Computed values

According to PBE, a germanium-on-phosphorus substitution in trigonal gallium phosphide (GaP) (#156) (1 out of 18) (remark: doubtful) has a ΔE$_{sub}$ of 1.6 eV.